Calculated properties

| Compound | Symmetry | Case | Theory | Calculated band gap Eg [eV] |
|---|---|---|---|---|
| LiYbSn | P-6m2 | no spin | r2SCAN | 0.00 |
| NaCuSe | P4/nmm | - | an optimally tuned hybrid with spin-orbit coupling | 1.49 |